Calculated properties

Task: estimate the r2SCAN+rVV10 result for amorphous Ag22In7Se71 (remark: a learned potential made the glass; its conductivities tend to be high).
Answer: minimum thermal conductivity κ_min at 300 K from the Cahill model 0.33 W/mK, high-temperature minimum thermal conductivity (Cahill model) 0.34 W/mK, longitudinal acoustic velocity 2.68 km s⁻¹ and transverse sound velocity 1.32 km s⁻¹

Q: What does r2SCAN+rVV10 give for non-crystalline Si0.78Al0.22O0.52N0.92 (remark: a learned potential made the glass)?
A: The minimum thermal conductivity κ_min at 300 K from the Cahill model is 1.5 W/mK, the high-temperature minimum thermal conductivity (Cahill model) is 2.1 W/mK, the longitudinal acoustic velocity is 8.94 km s⁻¹ and the transverse sound velocity is 5.09 km s⁻¹.